| formula | symmetry | case | theory | remark | result |
|---|---|---|---|---|---|
| YOsB₄ | Pbam, orthorhombic | r2SCAN-optimized geometry with lattice parameters c < a < b | r2SCAN+SOC | - | average carrier speed at the Fermi level 4.80 ×10⁵ m/s |
| a Ga vacancy with added 3 H near the interface of amorphous Al2O3 on amorphous InGaZnO4 | - | 0.4 Å into the amorphous InGaZnO4 from interface 1 | DFT-HSE06 | one site in one model; this method missed its lab check | a_iso (17O, atom with the most spin, q = +1) -77.2 MHz |
| OH-terminated amorphous Al₂O₃ (7.2 OH nm⁻²) | - | reaction [C4H10O3P]* + Mo(cht)(CO)3 → [C4H10O3P]Mo(cht)(CO)2* + CO (Mo(cht)(CO)3 = tricarbonyl(cycloheptatriene)molybdenum) at a full inhibitor layer of butylphosphonic acid (bound by BuPO3H2 + OH* → PC4H10O3* + H2O; 5.4 per nm²), less one molecule per cell,, A = 1.11 nm² per cell | ωB97M-V//r2SCAN+rVV10 | not checked against measurements; one patch of a glass that a learned potential made; the reference layer relaxed to a lower form; the separated products may be too high; the slab has a lower form | E(separated products) − E(separated reactants) 1.42 eV |
| gas-phase reaction GaBr3(PMe3) → GaBr3 + PMe3 | - | - | a collision-limit estimate on CCSD(T)//PBE0-D3(BJ) | not checked against measurements | log10 of an upper bound on the high-pressure rate constant in s⁻¹ at 200 °C 2.4; log10 of an upper bound on the high-pressure rate constant in s⁻¹ at 300 °C 5.3; log10 of an upper bound on the high-pressure rate constant in s⁻¹ at 400 °C 7.3 |
| Cu(111) (clean) vs. a-Al₂O₃ (7.2 OH nm⁻²) | - | initial uptake of trimethylaluminium after the inhibitor bis(dimethylamino)dimethylsilane (100 Pa; a full layer wherever it stays), precursor pressure at the surface 10 Pa | transition-state theory on r2SCAN+rVV10 (no better than guessing on published processes) | this method missed its lab check on sticking probabilities; first steps on ideal surfaces, not a film's selectivity; one patch of a glass that a learned potential made; the limits are for a further step that takes 1 s or no time; the slab has a lower form; this approach missed its lab check on selectivity | log10 uptake-rate ratio, Cu(111) over Al₂O₃, at 150 °C (lower bound) -2.6; upper limit of log10 of the uptake rate on Cu(111) over that on Al₂O₃ at 150 °C 0.0 |
| bare copper(111) | - | bis(cyclopentadienyl)cobalt adsorbed on a full inhibitor layer of acetylacetone (enol) (bound by Hacac → C5H7O2* + ½ H2; 2.7 per nm²), A = 1.48 nm² per cell | r2SCAN+rVV10 | not checked against measurements; the inhibitors move aside, over an unknown barrier | adsorption energy for molecular (undissociated) adsorption, negative if favorable -0.72 eV |
| SiHN(CH₃)₂* → N(CH₃)₂* + SiH* step on the Ni-terminated (100) facet of δ-Ni₂Si, indexed with b < a < c | - | - | optB88-vdW//rev-vdW-DF2 | the same calculation in rev-vdW-DF2 missed its lab check | reaction barrier measured from the adsorbed reactant 1.09 eV |
| elemental silicon | Fd3̄m, cubic | (111) cleavage through a layer of interstitial H, Γ_H = 3.9 nm⁻² (1 per 2 primitive 2D cells), cell charge q = 0, cleaved between atomic planes spaced by 2.36 Å | DFT-r2SCAN | not checked against measurements | W_sep(with H) − W_sep(pure) per H atom for rigid cleavage -2.27 eV; critical cleavage stress σ_c for rigid separation 12.9 GPa; relative change in cohesive strength (peak traction) vs. the pure crystal -41.9 % |
| the Σ9 (110)/(-7-78)[1-10] asymmetric tilt grain boundary in bcc Mo | - | - | DFT-PBEsol | the same calculation in r2SCAN missed its lab check | σ_GB (grain boundary energy) 2.215 J/m^2 |
| nickel monosilicide | Pnma, orthorhombic | free-standing (010) slab, 1.17 nm thick,, 7 atomic planes, ordered array of 3.5 F adatoms per nm² on the upper surface | DFT-r2SCAN | - | density of states at the Fermi energy per conductor atom 0.305 states/(eV atom) |
| hydrogenated a-Si containing 10 atomic percent hydrogen (represented by H₁₂Si₁₀₈) | - | one NH3 molecule, diffusion bottleneck in a single cell, its center 1.01 Å from the closest atom of the guest-free glass, closest contact d(N–Si) = 1.89 Å | transition-state theory on r2SCAN+rVV10 | not checked against measurements; a learned potential made the glass; bonds of the glass change; may hold only below about 10^-5 Pa; for the intact gas, which may also react with the glass; the gas only turns or shifts at the saddle; the barrier is only a lower bound for its path; a lower path may be missing; the top is approximate, as no saddle converged; uncertain by an order of magnitude or more; a real film may be far more permeable | log10 P at 25 °C for that cell (dilute-gas permeability P in mol/(m·s·Pa)) -87.1 |
| amorphous In-Ga-Zn-O (In:Ga:Zn = 1:3:6) | - | Zn atom (bonded to 4 O at 1.94 to 2.06 Å), defect-free, melt-quenched sample 1 | r2SCAN with semicore states | such values missed their lab check; a learned potential made the glass | C_Q(⁶⁷Zn) -20.0 MHz |
| Ge (Fd-3m) with In on 1.85% of the Ge sites (8.1×10²⁰ cm⁻³) | - | periodic array of neutral dopants, at the undoped r2SCAN lattice, no spin-orbit coupling, conduction band edge taken at L | LAK on r2SCAN geometries | the same calculation in HSE06 missed its lab check | computed band gap change of the undoped host at the same hole concentration in a jellium background 0.004 eV; optical gap widening in a charged cell of the undoped host with as many holes and a uniform negative background 0.663 eV; optical effective mass for the same hole doping modelled by a uniform neutralising background instead of dopants 0.304 m_0; unscreened plasma energy E_p of the host crystal with the same hole density compensated by jellium instead of dopant ions 1.92 eV |
| N_ad on the (100) face of Ir | - | nitrogen in the energetically favored site, area density 1.7 nm⁻² | rev-vdW-DF2 | the real surface reconstructs, unlike this one | maximal displacement magnitude among host atoms 0.07 Å; elastic energy of the host crystal 0.16 eV |
| amorphous In-Ga-Zn oxide (In:Ga:Zn = 2:1:1) | - | O atom (neighbours In at 2.08 Å (which has 5 O), In at 2.16 Å (6 O), In at 2.19 Å (6 O); 2.93 Å from the defect) at an O vacancy holding one H (charge -1; as H on metal; the missing O was bonded to 1 In and 2 Ga; nearest metals Ga at 1.8 Å, In at 2.1 Å, Ga at 2.7 Å, In at 3.2 Å and Zn at 3.3 Å) | LAK on r2SCAN geometries | such values missed their lab check; a learned potential made the glass; it may ionize in a larger cell; metals trap two of the electrons, and in HSE06 such forms are almost never as stable as charge +1; includes a lasting rearrangement of the glass; the sign means little, as η is near 1 | ¹⁷O C_Q -5.04 MHz; quadrupolar asymmetry parameter η_Q 0.99 |
| a-SiCN:H (39 at.% H, Si₃₆N₂₂C₂₈H₅₄) | - | reaction Si-N + H2 → Si-H + H-N of one molecule with one Si-N bond, reaction at the bond whose TS lies lowest of those examined | r2SCAN+rVV10 | barely checked against measurements; the glass is a bond-switching model; probably about 0.2 eV too low, to judge by coupled cluster on molecules; the attacked bond doesn't fully break | activation energy E_a from the lowest-energy pre-reaction state at the bond 1.68 eV |